{"formula": "Mg2ScTi3S8", "sg": "R-3m", "case": "N substituting for S (next to 1 Mg and 3 Ti), 1 in 16", "xc": "DFT-PBEsol", "remark": "doubtful: the average over energy may be far from the value at the Fermi level itself, and can even change the other way", "mean density of states in a window of roughly ±0.4 eV centred on E_F [states/eV per atom]": 0.577}
{"formula": "BaSrMgTaO6", "sg": "F-43m", "case": "neutral Mg-on-Sr antisite, 40-atom cell", "xc": "r2SCAN+D3(BJ)-ATM", "mean density of states in a window of roughly ±0.4 eV centred on E_F [states/eV per atom]": 0.690}
{"formula": "YNi2SiP", "sg": "I4mm", "xc": "DFT (LDA)", "mean density of states in a window of roughly ±0.4 eV centred on E_F [states/eV per atom]": 0.485}
{"formula": "SnPtS3Te", "sg": "Cm", "case": "neutral vacancy on the S sublattice (VS) (site 3 of 6), 24-atom supercell", "xc": "rVV10", "mean density of states in a window of roughly ±0.4 eV centred on E_F [states/eV per atom]": 0.229}
{"formula": "dizirconium silicide", "sg": "I4/mcm", "case": "Ru-on-Si substitution (RuSi), substituted fraction x = 1/8", "xc": "r2SCAN-L", "mean density of states in a window of roughly ±0.4 eV centred on E_F [states/eV per atom]": 0.768}
{"formula": "CaPt4P2", "sg": "P4_2/mnm", "case": "neutral vacancy on the P sublattice (VP), 28-atom supercell", "xc": "DFT-HSE06", "mean density of states in a window of roughly ±0.4 eV centred on E_F [states/eV per atom]": 0.343}
{"formula": "Hf15B3C2N10", "sg": "C2/m", "case": "near configuration", "xc": "rev-vdW-DF2", "mean density of states in a window of roughly ±0.4 eV centred on E_F [states/eV per atom]": 0.225}
{"formula": "6R-tantalum(IV) selenide", "sg": "R3m", "case": "Cr-on-Ta substitution (CrTa) (site 1 of 2), substituted fraction x = 1/8", "xc": "rVV10", "remark": "doubtful: the cells may differ in a second way, such as a distortion that only some of them made, so their differences needn't come from the stated change", "mean density of states in a window of roughly ±0.4 eV centred on E_F [states/eV per atom]": 0.496}
{"formula": "Nb6IrSn", "sg": "Pm-3", "case": "As-on-Sn substitution (AsSn), substituted fraction x = 1/4", "xc": "DFT-r2SCAN", "mean density of states in a window of roughly ±0.4 eV centred on E_F [states/eV per atom]": 0.980}
{"formula": "vanadium(IV) selenide", "sg": "P6_3/mmc", "case": "neutral vacancy on the Se sublattice (v(Se)) (site 2 of 2), 36-atom supercell", "xc": "r2SCAN+D3(BJ)", "mean density of states in a window of roughly ±0.4 eV centred on E_F [states/eV per atom]": 0.418, "spin polarisation of the electronic states near the Fermi level [%]": 43.84, "net μ_spin per cell [μ_B]": 14.29, "highest spin moment of any atom [μ_B]": 1.736}
{"formula": "full-Heusler Co2MnGa", "case": "Zn-on-Co substitution (ZnCo), substituted fraction x = 1/16", "xc": "DFT-r2SCAN", "mean density of states in a window of roughly ±0.4 eV centred on E_F [states/eV per atom]": 0.654, "spin polarisation of the electronic states near the Fermi level [%]": 6.66, "net μ_spin per cell [μ_B]": 37.34, "highest spin moment of any atom [μ_B]": 3.153}
{"formula": "fcc elemental iron", "sg": "Fm-3m", "xc": "PBEsol+SOC", "mean density of states in a window of roughly ±0.4 eV centred on E_F [states/eV per atom]": 1.297, "highest spin moment of any atom [μ_B]": 2.610, "maximum absolute site-resolved orbital moment m_orb [μ_B]": 0.072, "measured": "ordered moment = 0.7 μB (fcc, for Fe, metastable fcc phase)"}
{"formula": "MoAl5", "sg": "P6_322", "case": "In-on-Mo substitution (InMo), substituted fraction x = 1/8", "xc": "DFT-PBEsol", "mean density of states in a window of roughly ±0.4 eV centred on E_F [states/eV per atom]": 0.294}
{"formula": "LiTiCo4Si2", "sg": "P4/mmm", "xc": "DFT-PBEsol", "mean density of states in a window of roughly ±0.4 eV centred on E_F [states/eV per atom]": 0.627, "spin polarisation of the electronic states near the Fermi level [%]": 17.75, "highest spin moment of any atom [μ_B]": 0.236, "mixing enthalpy with respect to Fm-3m TiCo2Si and Fm-3m LiCo2Si [meV atom⁻¹]": -19.33}
{"formula": "ScCuGa2", "sg": "Cmcm", "case": "Pt-on-Cu substitution (PtCu), substituted fraction x = 1/8", "xc": "DFT-r2SCAN", "mean density of states in a window of roughly ±0.4 eV centred on E_F [states/eV per atom]": 0.357}
{"formula": "TaW2MoP4", "sg": "P3m1", "case": "Sb-on-P substitution (SbP) (next to 3 Mo and 3 W), substituted fraction x = 1/16", "xc": "MS-B86bl", "mean density of states in a window of roughly ±0.4 eV centred on E_F [states/eV per atom]": 0.418}
{"formula": "GeSi2C2Sn", "sg": "P6_3mc", "case": "neutral vacancy on the Ge sublattice (VGe), 36-atom supercell", "xc": "DFT-HSE06", "mean density of states in a window of roughly ±0.4 eV centred on E_F [states/eV per atom]": 0.094}
{"formula": "Cu3Ru3Nb2", "sg": "P-3m1", "xc": "DFT-PBEsol", "mean density of states in a window of roughly ±0.4 eV centred on E_F [states/eV per atom]": 0.583}
{"formula": "Ti2OF5", "sg": "Imm2", "xc": "DFT-PBEsol", "mean density of states in a window of roughly ±0.4 eV centred on E_F [states/eV per atom]": 0.449, "spin polarisation of the electronic states near the Fermi level [%]": 55.60, "highest spin moment of any atom [μ_B]": 0.372}
{"formula": "LaZn2In", "sg": "Pmma", "case": "Ge-on-In substitution (GeIn), substituted fraction x = 1/8", "xc": "r2SCAN+SOC", "mean density of states in a window of roughly ±0.4 eV centred on E_F [states/eV per atom]": 0.428}
{"formula": "La8Ge5Te", "sg": "I-4", "xc": "DFT-r2SCAN", "mean density of states in a window of roughly ±0.4 eV centred on E_F [states/eV per atom]": 0.691}
{"formula": "YRuGa", "sg": "P-6m2", "case": "neutral Y-on-Ga antisite, 36-atom cell", "xc": "DFT-PBEsol", "mean density of states in a window of roughly ±0.4 eV centred on E_F [states/eV per atom]": 0.689}
{"formula": "AgCuSnTe3", "sg": "P21/m", "case": "neutral Cu-on-Te antisite (next to 3 Ag, 2 Sn and 1 Te), 24-atom cell", "xc": "DFT (LDA)", "remark": "doubtful: the cells may differ in a second way, such as a distortion that only some of them made, so their differences needn't come from the stated change", "mean density of states in a window of roughly ±0.4 eV centred on E_F [states/eV per atom]": 0.445}
{"formula": "Ti6PdSn", "sg": "Pm-3", "case": "neutral vacancy on the Sn sublattice (VSn), 32-atom supercell", "xc": "r2SCAN+rVV10", "mean density of states in a window of roughly ±0.4 eV centred on E_F [states/eV per atom]": 1.198}
{"formula": "Ca4Mg", "sg": "Cc", "xc": "DFT-r2SCAN", "mean density of states in a window of roughly ±0.4 eV centred on E_F [states/eV per atom]": 1.043}
{"formula": "A15 V3Au", "case": "Cd-on-vanadium substitution (Cd(V)), substituted fraction x = 1/24", "xc": "DFT-PBEsol", "mean density of states in a window of roughly ±0.4 eV centred on E_F [states/eV per atom]": 1.288}
{"formula": "enargite Cu3AsS4", "case": "Mg-on-As substitution (MgAs), x_Mg = 25%", "xc": "DFT-PBEsol", "mean density of states in a window of roughly ±0.4 eV centred on E_F [states/eV per atom]": 0.438}
{"formula": "Mo9NiSi6", "sg": "C2", "case": "neutral vacancy on the Mo sublattice (VMo) (6-fold site), 32-atom supercell", "xc": "SOGGA11", "mean density of states in a window of roughly ±0.4 eV centred on E_F [states/eV per atom]": 0.556}
{"formula": "Ta3TiVC5", "sg": "R3m", "case": "Hf-on-Ta substitution (Hf(Ta)) (site 3 of 3), substituted fraction x = 1/12", "xc": "TM", "remark": "doubtful: the cells may differ in a second way, such as a distortion that only some of them made, so their differences needn't come from the stated change", "mean density of states in a window of roughly ±0.4 eV centred on E_F [states/eV per atom]": 0.326}
{"formula": "CsCl-type YbPd", "xc": "DFT-r2SCAN", "remark": "doubtful: the average over energy may be far from the value at the Fermi level itself, and can even change the other way", "mean density of states in a window of roughly ±0.4 eV centred on E_F [states/eV per atom]": 8.647}
{"formula": "L21 TiCo2Al", "case": "Fe-on-Co substitution (FeCo), substituted fraction x = 1/16", "xc": "DFT-PBEsol", "mean density of states in a window of roughly ±0.4 eV centred on E_F [states/eV per atom]": 0.581, "spin polarisation of the electronic states near the Fermi level [%]": 36.36, "net μ_spin per cell [μ_B]": 6.697, "highest spin moment of any atom [μ_B]": 0.557}
{"formula": "Mg2In2La2PtLi", "sg": "P1", "xc": "BEEF-vdW", "mean density of states in a window of roughly ±0.4 eV centred on E_F [states/eV per atom]": 0.623}